Simulation summary

| Crystal | Symmetry | System | Functional | Remark | Result |
|---|---|---|---|---|---|
| amorphous Ga-Zn oxide (Ga:Zn = 1:1) | - | O atom (bonded to 1 Ga and 2 Zn at 1.82 to 2.04 Å), defect-free, quenched sample 7 | HSE06 on r²SCAN geometries | such values missed their lab check; a learned potential made the glass | ¹⁷O quadrupole coupling constant (C_Q) 5.42 MHz |
| beta-Ga2O3 | C2/m | S on O's site next to a vacancy of Ga, on the Ga site with 4 O neighbours at a mean 1.84 Å and the O site with 3 Ga neighbours at a mean 1.91 Å, net spin 0 μB at charge -1 and 1 μB at charge -2, in a metastable form at charge -1 | HISS | the same atoms are lower as another defect; a lower electronic state was found; one charge is never the lowest (negative U); such values missed their lab check | E_abs for electron photoemission to the conduction band from q = -2 (vertical) 4.79 eV |
| single hydrogen atom at an oxygen vacancy site in amorphous In-Sn-Zn oxide, cation ratio In:Sn:Zn = 4:1:1 | - | - | r²SCAN | a learned potential made the glass; not checked against measurements; leaves out levels buried in the valence band; some of its traps are shallow in r2SCAN, and may ionise in a larger cell | σ(occupied KS defect level) over sites, q = -1 0.44 eV |
| the gas-phase protolysis TaBr2Cl3 + HCl → TaBrCl4 + HBr | - | - | CCSD(T)//ωB97X-D3(BJ) | the same calculation in ωB97M-V missed its lab check on transition metals' reaction enthalpies | molar reaction enthalpy Δ_rH at T = 298 K 0.7 kJ/mol |
| monoclinic HfO2 | - | oxygen vacancy defect next to a nitrogen-for-oxygen substitution, on O bonded to 4 Hf at 2.20 Å on average and O bonded to 4 Hf at 2.20 Å on average, magnetization 0 μB per cell at charge -1 and 1 μB per cell at charge -2, not the lowest-energy form at charge -2 | DD-r²SCAN | the pair isn't bound at some charges | (−1/−2) level relative to the valence band maximum 6.14 eV; (−1/−2) level's depth below the conduction band minimum 0.44 eV |
| the reactant complex of the gas-phase protolysis ReF6 + HN(CH3)2 → Re(N(CH3)2)F5 + HF | - | doublet | PBE0-D3(BJ)//ωB97X-D3(BJ) | not checked against measurements; strong spin-orbit coupling is left out | 298 K enthalpy referenced to the isolated reactants -76.9 kJ/mol |
| conversion of adsorbed (CH3)2NNH2 to adsorbed CH3N(CH2)NH2 plus adsorbed hydrogen on Ru(0001) covered beforehand by 0.6 p-cymene per nm² | - | 1.59 nm² cell, cymene: p-cymene | RPBE//rev-vdW-DF2 | the clean surface's cell may differ in width | change in transition-state energy from the clean surface, with both energies relative to the gas 0.32 eV |
| reaction AlH2(N(CH3)3)* → AlH2* + N(CH3)3* on Al/Cu-terminated η2-CuAl(001) (axes b < c < a) | - | - | harmonic transition-state theory on RPBE//rev-vdW-DF2 | - | 200 °C forward rate constant, log10(k/s⁻¹) 6.9; 300 °C forward rate constant, log10(k/s⁻¹) 8.2; 400 °C forward rate constant, log10(k/s⁻¹) 9.0; log10 of the reverse rate coefficient in s⁻¹ per surface site at 300 °C, for unit coverages of the reacting species 9.1 |
| SiH2Cl2 on Si-precovered (8.9 nm⁻²), Si-terminated Mo3Si(110) | - | supercell area of 1.35 nm² | r²SCAN+rVV10//rev-vdW-DF2 | the same calculation in rev-vdW-DF2 missed its lab check on clean surfaces | adsorption energy E_ads (negative = bound) -0.44 eV |
| α-cristobalite SiO2(101) with a single-silanol density of 4.9 nm⁻² | - | band of the bend of OH bonded to Si (mixed with the Si-O stretch of OH bonded to Si; motion of the slab's own bonds; the higher in wavenumber of 2 such; one mode per cell) at the reacting site after the step Mo(CO)6 → Mo(CO)5* + CO, 1.6 nm² surface cell | rev-vdW-DF2 | such values missed their lab check in r2SCAN+rVV10; the product may have lower forms | ν̃_harm 963 cm^-1 |
| amorphous In-Ga-O with In:Ga = 2:1 | - | Ga atom (neighbours O at 1.87, 1.91, 1.92, 1.92 and 2.17 Å; nearest metal Ga at 2.94 Å; 3.84 Å from the defect) at interstitial H (charge +1; as a hydroxyl; nearest metals In at 2.3 Å, In at 2.6 Å, In at 2.7 Å, In at 2.7 Å and Ga at 3.0 Å) | HSE06 on r²SCAN geometries | such values missed their lab check; a learned potential made the glass | ⁷¹Ga quadrupole coupling C_Q (eQV_zz/h) 22.3 MHz; quadrupolar asymmetry parameter η_Q 0.45 |
| WOF3I + HI → WOF2I2 + HF (gas-phase protonolysis) | - | - | transition-state theory with Eckart tunneling on PW6B95-D3(BJ)//ωB97X-D3(BJ) | the same calculation in ωB97M-V missed its lab check on rates | log10 of the high-pressure-limit rate constant (cm³ molecule⁻¹ s⁻¹) at 100 °C -21.2; log10 of the high-pressure-limit rate constant (cm³ molecule⁻¹ s⁻¹) at 200 °C -19.7; log10 of the high-pressure-limit rate constant (cm³ molecule⁻¹ s⁻¹) at 300 °C -18.6; log10 of the high-pressure-limit rate constant (cm³ molecule⁻¹ s⁻¹) at 400 °C -17.9 |
| CaF2 | Fm-3m | La on Ca's site next to O on F's site, in its lowest form at each charge | HSE | the supercell may bias an open shell's anisotropy; not checked against measurements | (dE_f/dε_∥)_min over orientations, (001) biaxial strain, tension positive, q = +1, E_F = E_VBM -135 meV/%; (dE_f/dε_∥)_max over orientations, (001) biaxial strain, tension positive, q = +1, E_F = E_VBM -73 meV/%; strain sensitivity of the defect formation energy under [110] uniaxial tensile stress, signed minimum over orientations (q = +1, Fermi level at VBM) -35 meV/%; strain coefficient of the formation energy (tension positive) for uniaxial loading along [110] with free lateral relaxation, most positive over orientations, charge +1, Fermi level at E_V -18 meV/% |
| adsorbate-free Ni(111) surface | - | ordered monolayer of the phosphonic acid C8H19O3P (R-PO(OH)2 → RPO3H* + ½ H2, R = octyl), grafting density 3.85 molecules/nm², 1 per simulation cell | r²SCAN+rVV10 on rev-vdW-DF2 geometries | this kind of calculation missed its lab check; such changes were mostly too negative | work-function modification Δϕ due to the coating -1.09 eV |
| Ga vacancy near the interface of SiO2 on polar Al0.25Ga0.75N | - | interface 1 (SiO2 against metal-polar (0001) Al0.25Ga0.75N), 3.2 Å into Al0.25Ga0.75N, bonded to 4 N | HISS | one site in one model; shallow levels aren't counted; a broken-symmetry spin state | thermodynamically stable charge state for E_F at the Al0.25Ga0.75N valence band maximum 1 e; equilibrium charge state with E_F at the conduction band edge of Al0.25Ga0.75N -3 e |
| Ni2Si | Pnma, #62 | helium in an interstitial position, lowest-energy site, He coordinated by 2 Ni, host Ni pushed off lattice sites | r²SCAN | - | ħω_min of the three He normal modes (frozen host) 67 meV; ħω_2 of He in the frozen host (ω_1 ≤ ω_2 ≤ ω_3) 70 meV; highest He vibrational frequency ħω in the rigid-lattice approximation 111 meV |
| regular Si-O bond near the interface of HfO2/nitrided SiO2 on Si(001) | - | 1.4 Å into the amorphous SiO2 from interface 2, the first interface of SiO2 with HfO2, total charge 0, reaction: Si-O + H2 → Si-H + H-O | RPBE + transition-state theory with a kT/h prefactor | one path at one site in one model; an end point may not be fully relaxed; not checked against measurements | log10 k_−1 (k_−1 in s⁻¹, reverse step, ZPE-corrected) at 125 °C 6.8; log10 k_−1 (k_−1 in s⁻¹, reverse step, ZPE-corrected) at 400 °C 9.5 |
| gaseous MoCl2 | - | name: molybdenum dichloride | G0W0@ωB97X-D3(BJ)//ωB97X-D3(BJ) | not checked against measurements | electron binding energy of occupied level 1, numbered downward from the highest with degenerate levels taken together 8.8 eV; electron binding energy of occupied level 2, numbered downward from the highest with degenerate levels taken together 9.1 eV; electron binding energy of occupied level 3, numbered downward from the highest with degenerate levels taken together 9.9 eV; electron binding energy of occupied level 4, numbered downward from the highest with degenerate levels taken together 11.8 eV; electron binding energy of occupied level 5, numbered downward from the highest with degenerate levels taken together 12.2 eV; electron binding energy of occupied level 6, numbered downward from the highest with degenerate levels taken together 12.7 eV |
| h-BN | P6_3/mmc, #194 | nitrogen vacancy defect, N↑ − N↓ equivalent to 0 μB at q = +1 and 1 μB at q = 0 | HSE | - | mass-weighted atomic displacement between the relaxed +1 and 0 charge states 1.72 amu^½ Å; largest atom displacement on changing charge state, +1/0 0.26 Å |
| MgO | Fm-3m | Li on Mg's site next to Ti on Mg's site, in its lowest form at each charge | HSE | the supercell may bias an open shell's anisotropy; not checked against measurements | lowest principal elastic dipole moment at charge -1 and E_F = E_v (positive sign: defect expands the lattice) 3.1 eV; second-largest principal value of the elastic dipole tensor P_ij at q = -1 with the Fermi level at the valence band edge (positive sign for expansion) 3.5 eV; maximum eigenvalue of the elastic dipole tensor P_ij for q = -1 and E_F = E_VBM (positive = expansive) 5.5 eV |
| bare tetragonal SrTiO3(001), SrO-ended | - | ordered monolayer of the alcohol C12H26O (R-OH → RO* + H*, R = dodecyl, H* on a surface anion), grafting density 3.3 molecules/nm², 1 per simulation cell | rev-vdW-DF2 | - | number of gauche defects in the tails 0 per cell; mean count of surface attachment bonds 2 per molecule; mean O_ads–Sr_surf bond length 2.60 Å |
| amorphous 3:1:2 indium-gallium-zinc oxide | - | Zn atom (bonded to 6 O; 3.86 Å from the defect) at an O vacancy (charge 0; the missing O was bonded to 3 In; nearest metals In at 1.9 Å, In at 1.9 Å, In at 2.3 Å, Zn at 3.5 Å and Zn at 3.5 Å) | LAK on r²SCAN geometries | such values missed their lab check; a learned potential made the glass | ⁶⁷Zn NQCC (C_Q) 15.3 MHz |
| w-AlN | - | nitrogen vacancy defect next to a boron-for-aluminum substitution, charge +3, Cs symmetry, local vibrational mode: the 2nd highest of 2 | HSE06 at r²SCAN's lattice | may lie within the host's longitudinal optical band | ν_harm 980 cm^-1 |
| interstitial La atom in normal-density a-SiO2 generated by bond switching | - | q = +2, average of the lowest-energy sites of the cells | r²SCAN | this method missed its lab check; the glass is a bond-switching model | shortest La–X distance (X = any atom) 2.32 Å |